Calculated properties

Task: estimate the r²SCAN result for VMn₅Ga₂ (I4/mmm).
Answer: spectral reflectance R(λ) at 450 nm 46 %, spectral reflectance R(λ) at 550 nm 52 %, spectral reflectance R(λ) at 633 nm 56 % and spectral reflectance R(λ) at 650 nm 56 %

Q: What does r²SCAN give for Mn₉Fe₂N₈ (C2/m)?
A: The net magnetization is 0.00 μ_B/atom.

Task: estimate the r²SCAN result for HfZr₂Ge₂ (P4/mbm).
Answer: average volume per atom 19.3 Å3/atom

Q: What does r²SCAN give for Zr₄Pd₇Ga₆ (Im-3m)?
A: The incompressibility is 150 GPa.

Task: estimate the r²SCAN+U result for BaCoV₂O₈ (P-3).
Answer: bulk modulus divided by modulus of rigidity 1.21, longitudinal wave speed c_L 4.71 km s⁻¹, transverse sound velocity 2.95 km s⁻¹, average sound speed v_avg 3.25 km s⁻¹, Debye temperature (Θ_D) 406 K and κ_min 1.0 W/mK

Q: What does r²SCAN+U give for FeP₂TeO₈ (P-1)?
A: The elastic tensor component C24 is -0.6 GPa, the elastic tensor component C25 is -4.6 GPa, the elastic tensor component C26 is 4.2 GPa, the elastic tensor component C34 is 0.7 GPa, the elastic tensor component C35 is -20.2 GPa and the elastic tensor component C36 is 3.7 GPa.

Q: What does r²SCAN give for Sc6MgCo2 (Immm)?
A: The calculated band-gap energy is 0.00 eV.

Q: What does r²SCAN+rVV10 give for Bi2Te3-type In₂Te₃ (R-3m)?
A: The PDOS(E_F) of indium 5s orbitals per eV per atom of In is 0.049, the PDOS(E_F) of indium 5p orbitals per eV per atom of In is 0.045, the PDOS(E_F) of tellurium 5s orbitals per eV per atom of Te is 0.008 and the PDOS(E_F) of tellurium 5p orbitals per eV per atom of Te is 0.29.

Q: What does r²SCAN+U give for Rb₂MnO₄ (Pnma)?
A: The mean Rb Bader volume is 25.2 Å³, the mean Mn Bader volume is 7.3 Å³ and the mean O Bader volume is 17.7 Å³.

Q: What does r²SCAN give for Ni₅AuGa₄ (P4/mmm)?
A: The real relative permittivity (n² − k²) at 633 nm is -5.4 and the dielectric loss factor ε″ at 633 nm wavelength is 11.

Q: What does r²SCAN+U give for Na₂NiOsO₆ (P2₁/c)?
A: The a-axis hole mass m_h,a is 2.8 m_e, the hole effective mass along the b axis is 2.9 m_e and the m_h* (⊥ ab plane) is 4.7 m_e.

Task: estimate the HSE result for Tl₂U₂TiS₆ (C2/m).
Answer: calculated direct band gap 0.83 eV